DFT results

MoNbAl2 in P4/mmm | MS1 | formation energy from the elements: -0.2 eV/atom
SiGe3 in R-3m | MACE-MPA-0 (machine-learned potential) | formation energy from the elements: 0.0 eV/atom
Ga7P2Sb5 in R3m | PBEsol+D3(BJ) (remark: doubtful: it includes the strain energy of another functional's geometry) | formation energy from the elements: -0.1 eV/atom
LuLaO2 in R-3m | DFT (r2SCAN) | formation energy from the elements: -3.1 eV/atom